Simulation summary

An O atom (bonded to 2 In and 2 Zn; 3.44 Å from the defect) at interstitial H (charge -1; as H on metal; nearest metals In at 1.8 Å, Zn at 2.3 Å, Zn at 2.6 Å, Zn at 2.7 Å and In at 3.2 Å) in amorphous In-Zn oxide (In:Zn = 1:1) was studied in DFT-r2SCAN (remark: not checked against measurements; a learned potential made the glass; usually not the lowest form at this charge; without the cell's charged background, about 0.2 eV higher per unit of positive charge; with the core hole its sign may differ), where its initial-state O 1s binding-energy shift (relative to its element's mean in the defect-free film) equals -0.36 eV and its initial-state O 1s binding-energy shift (relative to the same atom without the defect) equals 0.09 eV.
An O atom (bonded to 2 In and 1 Ga; to 3 In and 1 Ga without the defect; 3.08 Å from the defect) at an O vacancy (charge +2; the missing O was bonded to 3 In and 1 Zn; nearest metals In at 2.1 Å, Zn at 2.2 Å, In at 2.4 Å, In at 2.9 Å and Ga at 3.0 Å) in amorphous-phase InGaZnO4 was studied in DFT-r2SCAN (remark: not checked against measurements; a learned potential made the glass; without the cell's charged background, about 0.2 eV higher per unit of positive charge; with the core hole its sign may differ), where its initial-state O 1s binding-energy shift (relative to its element's mean in the defect-free film) equals -0.03 eV and its initial-state O 1s binding-energy shift (relative to the same atom without the defect) equals -0.14 eV.
Within DFT-r2SCAN, an O atom (bonded to 1 Ga and 3 Zn; 3.34 Å from the defect) at interstitial H (charge +1; as a hydroxyl; nearest metals Zn at 2.2 Å, Zn at 2.4 Å, Zn at 2.5 Å, Ga at 2.5 Å and In at 2.7 Å) in a-InGaZnO (In:Ga:Zn = 1:1:2) (remark: not checked against measurements; a learned potential made the glass; without the cell's charged background, about 0.2 eV higher per unit of positive charge; with the core hole its sign may differ) is found to have an initial-state O 1s binding-energy shift (relative to its element's mean in the defect-free film) of 0.56 eV and an initial-state O 1s binding-energy shift (relative to the same atom without the defect) of 0.65 eV.
Within DFT-r2SCAN, an O atom (of a hydroxyl; neighbours Zn at 2.01 Å (which has 4 O), Zn at 2.23 Å (4 O), Zn at 2.32 Å (4 O), In at 2.47 Å (6 O); H at 0.989 Å; 0.99 Å from the defect) at an O vacancy holding two H (charge +2; as one H on metal and a hydroxyl; the missing O was bonded to 2 In and 2 Zn; nearest metals Zn at 1.8 Å, Zn at 2.3 Å, In at 2.5 Å, In at 2.6 Å and Zn at 2.8 Å) in amorphous In-Zn mixed oxide with a molar In-to-Zn ratio of 1:3 (remark: not checked against measurements; a learned potential made the glass; without the cell's charged background, about 0.2 eV higher per unit of positive charge; with the core hole its sign may differ) is found to have an initial-state O 1s binding-energy shift (relative to its element's mean in the defect-free film) of 1.00 eV and an initial-state O 1s binding-energy shift (relative to the same atom without the defect) of 1.09 eV.
An O atom (bonded to 2 Ga and 1 Zn; 2.78 Å from the defect) at an O vacancy (charge 0; the missing O was bonded to 2 Ga and 1 Zn; nearest metals Ga at 1.5 Å, Ga at 1.7 Å, Zn at 2.2 Å, Ga at 3.2 Å and Ga at 3.3 Å) in amorphous Ga-Zn mixed oxide with a molar Ga-to-Zn ratio of 2:1 was studied in DFT-r2SCAN (remark: not checked against measurements; a learned potential made the glass; with the core hole its sign may differ), where its initial-state O 1s binding-energy shift (relative to its element's mean in the defect-free film) equals -0.25 eV and its initial-state O 1s binding-energy shift (relative to the same atom without the defect) equals -0.09 eV.
Within DFT-r2SCAN, an O atom (bonded to 1 In, 1 Ga and 1 Zn; 2.67 Å from the defect) at interstitial H (charge +1; as a hydroxyl; nearest metals Zn at 2.2 Å, Ga at 2.4 Å, In at 2.5 Å, In at 2.8 Å and In at 2.9 Å) in a-InGaZnO (In:Ga:Zn = 5:1:3) (remark: not checked against measurements; a learned potential made the glass; without the cell's charged background, about 0.2 eV higher per unit of positive charge; with the core hole its sign may differ) is found to have an initial-state O 1s binding-energy shift (relative to its element's mean in the defect-free film) of 0.02 eV and an initial-state O 1s binding-energy shift (relative to the same atom without the defect) of 0.14 eV.
An O atom (bonded to 1 In and 2 Zn; 3.97 Å from the defect) at interstitial H (charge +1; as a hydroxyl; nearest metals Zn at 2.4 Å, Zn at 2.5 Å, In at 2.6 Å, Ga at 2.6 Å and In at 2.7 Å) in a-InGaZnO (In:Ga:Zn = 1:3:2) was studied in DFT-r2SCAN (remark: not checked against measurements; a learned potential made the glass; without the cell's charged background, about 0.2 eV higher per unit of positive charge; with the core hole its sign may differ), where its initial-state O 1s binding-energy shift (relative to its element's mean in the defect-free film) equals -0.97 eV and its initial-state O 1s binding-energy shift (relative to the same atom without the defect) equals -0.01 eV.
An O atom (bonded to 1 In, 1 Ga and 2 Zn; 2.91 Å from the defect) at an O vacancy (charge 0; the missing O was bonded to 3 In; nearest metals In at 1.6 Å, In at 2.0 Å, In at 2.2 Å, Ga at 3.0 Å and Zn at 3.2 Å) in a-InGaZnO (In:Ga:Zn = 4:2:3) was studied in DFT-r2SCAN (remark: not checked against measurements; a learned potential made the glass; with the core hole its sign may differ), where its initial-state O 1s binding-energy shift (relative to its element's mean in the defect-free film) equals -0.06 eV and its initial-state O 1s binding-energy shift (relative to the same atom without the defect) equals 0.24 eV.